Within HSE06 on r2SCAN geometries, an In atom (bonded to 5 O at 2.08 to 2.24 Å) in amorphous ternary oxide containing indium and gallium in a mole ratio of 1 to 1 (quenched sample no. 7, free of defects) (remark: such values missed their lab check, which had only other elements; a learned potential made the glass; the sign means little, as η is near 1) is found to have a quadrupole coupling C_Q of ¹¹⁵In of 246 MHz. Within rev-vdW-DF2//r2SCAN+rVV10, the reaction Co(THF)* + THF(g) → Co(THF)2* at the added Co atom (originally bonded to 4 Cl) on CoCl2(10-14) + 1 CoCl2 unit (lateral cell area of 1.49 nm²) (remark: not checked against measurements; its electronic state is in doubt) is found to have a reaction energy of the ligand's uptake of -0.77 eV. An ordered monolayer of the alcohol C12H26O (R-OH → RO* + H*, R = dodecyl, H* on a surface anion) on bare MgO(100) was studied in r2SCAN+rVV10 on rev-vdW-DF2 geometries (remark: not checked against measurements; a small difference, which magnifies errors; at one density or more, protons moved, so the layer isn't quite the equation's product), where its reaction energy per added molecule (on going from 3.25 to 3.79 per nm², negative if favourable) equals -1.6 eV and its reaction energy per added molecule (on going from 3.79 to 4.55 per nm², negative if favourable) equals -2.6 eV. A surface Ti atom (bonded to 5 O, and to O of the adsorbate; 2.5 Å below the adsorbate-free surface's top heavy atom) beside intact adsorbed HCOOH on chlorinated rutile TiO2(110), with 2.6 terminal Cl and 2.6 bridging Cl per nm² (0.87 nm⁻² coverage) was studied in r2SCAN on r2SCAN+rVV10 geometries, where its Bader charge of Ti (ground state) equals 2.35 e. An O atom (bonded to 2 Ga and 1 Zn; 2.97 Å from the defect) at an O vacancy (charge 0; the missing O was bonded to 1 In, 2 Ga and 1 Zn; nearest metals Ga at 1.5 Å, Zn at 1.8 Å, In at 2.3 Å, Ga at 2.8 Å and Zn at 3.1 Å) in amorphous indium gallium zinc oxide with an atomic ratio of In:Ga:Zn = 1:4:1 was studied in LAK on r2SCAN geometries (remark: such values missed their lab check; a learned potential made the glass), where its quadrupole coupling C_Q of ¹⁷O equals 4.53 MHz. a-SiO2 (1 OH : 6 Si) with a single Ge interstitial (charge q = 0, average of all cells) was studied in r²SCAN (remark: the glass is a bond-switching model), where its Bader charge of Ge (at the transition state of migration) equals 0.88 e, its net spin moment (at the transition state of migration) equals 0.0 μB, its distance from Ge to its nearest atom (at the transition state of migration) equals 1.80 Å and its strain energy of the glass (at the transition state of migration) equals 5.27 eV. the reaction CuI* + Zn* → ZnI* + Cu* on Cu(111) was studied in harmonic transition-state theory on optB88-vdW//rev-vdW-DF2 (remark: the same calculation in rev-vdW-DF2 missed its lab check on barriers; an adsorbate has partly split; no saddle, and the path may rise further), where its log10 of the backward rate constant in s⁻¹ (300 °C, per site at unit coverages) equals 12.2. An Al atom (bonded to 4 N at 1.89 to 1.92 Å; 5.6 Å from the defect's centre; 3.9 Å into the Al0.25Ga0.75N from the interface at the N face (000-1) of Al0.25Ga0.75N) at interstitial H (charge +1; 5.1 Å into the Al0.25Ga0.75N from the interface at the N face (000-1) of Al0.25Ga0.75N) in a stack of SiO2 on the polar faces of Al0.25Ga0.75N was studied in PBEsol ΔSCF on HSE06 geometries (remark: atoms' shifts narrowly missed their lab check; one small model of the interface; the frozen core made Al's shifts 12% off in test molecules; not converged with the cell's size), where its core-level Al 2p binding-energy shift (relative to the same atom without the defect) equals 0.13 eV and its initial-state part of the Al 2p shift (relative to the same atom without the defect) equals 0.15 eV.